crystal, space group, system, method, remark, energy relative to the P3m1 (form 1) phase [meV/atom]
InGaAlP3, #156, "initial space group P3m1, form 2", optB88-vdW, doubtful: it includes the strain energy of another functional's geometry, -1.070